Compound & Space group & Case & Method & Result \\
\hline
orthorhombic Sc2CuS & Cmcm, no. 63 & (110)-oriented surface, 10.5 Å thick & r²SCAN & avg. NN distance r_NN 2.528 Å; separation of the film's two opposite outermost atomic planes 9.703 Å; smallest interatomic separation 2.495 Å \\
NbSn & Cmcm & (001) surface, 4.4 Å film & r²SCAN & avg. NN distance r_NN 2.607 Å; separation of the film's two opposite outermost atomic planes 2.138 Å; smallest interatomic separation 2.340 Å \\
tetragonal Zr2Co2Au & P4/mbm, no. 127 & (100)-oriented surface, 10.3 Å thick & r²SCAN & avg. NN distance r_NN 2.561 Å; separation of the film's two opposite outermost atomic planes 8.966 Å; smallest interatomic separation 2.479 Å \\
orthorhombic TaMoSi & Pnma, no. 62 & (100)-oriented surface, 6.8 Å thick & r²SCAN & avg. NN distance r_NN 2.494 Å; separation of the film's two opposite outermost atomic planes 5.432 Å; smallest interatomic separation 2.374 Å \\
tetragonal Ti4TaN4 & I4/m, no. 87 & (100)-oriented surface, 10.0 Å thick & r²SCAN & avg. NN distance r_NN 2.019 Å; separation of the film's two opposite outermost atomic planes 9.345 Å; smallest interatomic separation 1.929 Å \\
monoclinic Ta2CoSi2 & C2/m, no. 12 & (100)-oriented surface, 12.6 Å thick & r²SCAN & avg. NN distance r_NN 2.393 Å; separation of the film's two opposite outermost atomic planes 12.05 Å; smallest interatomic separation 2.164 Å \\
ZrTa2NbN4 & P-6m2 & (11-20) surface, 7.5 Å film & r²SCAN & avg. NN distance r_NN 2.105 Å; separation of the film's two opposite outermost atomic planes 6.176 Å; smallest interatomic separation 1.980 Å \\
TaGa2Al & I4/mmm & (100) surface, 7.6 Å film & r²SCAN & avg. NN distance r_NN 2.685 Å; separation of the film's two opposite outermost atomic planes 5.956 Å; smallest interatomic separation 2.653 Å \\
monoclinic USeO5 & P21/m, no. 11 & nanosheet, 1 ML & r²SCAN+D3(BJ) & avg. NN distance r_NN 1.726 Å; height difference Δz between the highest and lowest atoms 3.218 Å; lattice parameter a 4.306 Å; b 9.529 Å \\
InBiO2 & - & (10-10)-oriented film, thickness t ≈ 9 Å (ordered-cell indices), Au substitution at the outermost Bi sites & GGA-PBEsol & avg. NN distance r_NN 2.179 Å; height difference Δz between the highest and lowest atoms 7.114 Å; nearest-neighbour distance from a substitution site to the rest of the slab 2.038 Å \\
monoclinic ZnMoO4 & P2/c, no. 13 & (110)-oriented surface, 7.2 Å thick & HSE & avg. NN distance r_NN 1.793 Å; separation of the film's two opposite outermost atomic planes 7.853 Å; smallest interatomic separation 1.685 Å \\
InBiTe & Pnma & (010) surface, 6.7 Å film & r²SCAN & avg. NN distance r_NN 2.970 Å; separation of the film's two opposite outermost atomic planes 4.515 Å; smallest interatomic separation 2.841 Å \\
orthorhombic BaSr2Pd2 & Cmc21, no. 36 & (100)-oriented surface, 6.7 Å thick & r²SCAN & avg. NN distance r_NN 2.945 Å; separation of the film's two opposite outermost atomic planes 4.994 Å; smallest interatomic separation 2.732 Å \\
monoclinic Pd8Al2Sb & C2/m, no. 12 & (100)-oriented surface, 19.8 Å thick & r²SCAN & avg. NN distance r_NN 2.528 Å; separation of the film's two opposite outermost atomic planes 18.39 Å; smallest interatomic separation 2.470 Å \\
rhombohedral InNiF6 & R-3, no. 148 & (10-10)-oriented surface, 4.4 Å thick & r²SCAN & avg. NN distance r_NN 1.870 Å; separation of the film's two opposite outermost atomic planes 4.811 Å; smallest interatomic separation 1.728 Å \\
monoclinic Ti6C3O2 & C2/m, no. 12 & (110)-oriented surface, 8.7 Å thick & r²SCAN & avg. NN distance r_NN 2.028 Å; separation of the film's two opposite outermost atomic planes 7.652 Å; smallest interatomic separation 1.944 Å \\